First-principles data

At the HSE06 hybrid DFT level, zirconium at the yttrium position in cubic Y2O3 (charge 0, spin 1/2, on the Y site with 6 O at a mean 2.28 Å, about C3 symmetry, nucleus: Y with 6 O at 2.24 to 2.34 Å, 3.81 Å from the atom with the most spin, mean of 3 alike) (remark: hardly checked against measurements for such a metal; the isotropic part lacks core polarization) shows a ⁸⁹Y hyperfine A-tensor eigenvalue of smallest magnitude of 0.06 MHz, a ⁸⁹Y principal hyperfine coupling constant (intermediate in magnitude) of -0.25 MHz and an yttrium-89 principal hyperfine coupling of greatest magnitude of -3.40 MHz. At the HSE06 hybrid DFT level, zinc at the aluminum position complexed with yttrium at the aluminum position in wurtzite AlN (charge 0, spin 1/2, about Cs symmetry, nucleus: Y with 5 N at 2.14 to 2.82 Å, part of the defect, 2.17 Å from the atom with the most spin) (remark: the isotropic part lacks core polarization) shows a ⁸⁹Y hyperfine A-tensor eigenvalue of smallest magnitude of -1.32 MHz, a ⁸⁹Y principal hyperfine coupling constant (intermediate in magnitude) of -2.12 MHz and an yttrium-89 principal hyperfine coupling of greatest magnitude of -28.9 MHz.